{"formula": "gas-phase fragmentation of the rearranged RuO2I2⁺ cation to RuOI2⁺ and atomic oxygen", "xc": "ωB97M-V//ωB97X-D3(BJ)", "remark": "not checked against measurements", "D(0 K) [eV]": 3.57}
{"formula": "TeCl2⁻ formation by gas-phase elimination of atomic Cl from TeCl3⁻", "xc": "ωB97M-V//ωB97X-D3(BJ)", "remark": "not checked against measurements", "D(0 K) [eV]": 2.66}
{"formula": "the gas-phase dissociation CH2CN⁻ → CHCN⁻ + H", "case": "parent molecule: cyanomethyl radical", "xc": "ωB97M-V//ωB97X-D3(BJ)", "remark": "not checked against measurements", "D(0 K) [eV]": 3.98}
{"formula": "reaction MoFCl5⁺(g) → MoFCl4⁺(g) + Cl(g)", "xc": "ωB97M-V//ωB97X-D3(BJ)", "remark": "not checked against measurements", "D(0 K) [eV]": 0.44}
{"formula": "gas-phase dissociation nBu⁺ (rearranged) → C2H5⁺ + C2H4", "case": "parent molecule: butyl radical", "xc": "ωB97M-V//ωB97X-D3(BJ)", "remark": "not checked against measurements", "D(0 K) [eV]": 1.99}
{"formula": "gas-phase dissociation Zr(NH2)(NMe2)2⁺ → Zr(NMe2)2 + NH2⁺", "xc": "ωB97M-V//ωB97X-D3(BJ)", "remark": "not checked against measurements; a ground state's spin is unsure; spin-contaminated", "D(0 K) [eV]": 10.20}
{"formula": "the gas-phase dissociation HNC⁺ → CN⁺ + H", "case": "parent molecule: hydrogen isocyanide", "xc": "ωB97M-V//ωB97X-D3(BJ)", "remark": "not checked against measurements", "D(0 K) [eV]": 6.76}
{"formula": "the gas-phase dissociation SnCl3(NEtMe)⁺ → SnCl3⁺ + NEtMe", "xc": "ωB97M-V//ωB97X-D3(BJ)", "remark": "not checked against measurements; the ion is at best metastable", "D(0 K) [eV]": 2.97}
{"formula": "gas-phase dissociation BCpCl2⁻ → BCpCl + Cl⁻", "xc": "ωB97M-V//ωB97X-D3(BJ)", "remark": "not checked against measurements", "D(0 K) [eV]": 2.24}
{"formula": "gas-phase dissociation C5F10O⁺ → CF3CFC(O)CF3⁺ (rearranged) + CF3", "case": "parent molecule: perfluoro(3-methyl-2-butanone)", "xc": "ωB97M-V//ωB97X-D3(BJ)", "remark": "not checked against measurements", "D(0 K) [eV]": 2.33}
{"formula": "gas-phase dissociation TaF5(py)⁻ → TaF4(py)⁻ + F", "case": "py: pyridine", "xc": "ωB97M-V//ωB97X-D3(BJ)", "remark": "not checked against measurements; a ground state's spin is unsure; spin-contaminated", "D(0 K) [eV]": 6.51}
{"formula": "the gas-phase dissociation WOS2⁻ → WOS⁻ + S", "xc": "ωB97M-V//ωB97X-D3(BJ)", "remark": "not checked against measurements", "D(0 K) [eV]": 5.98}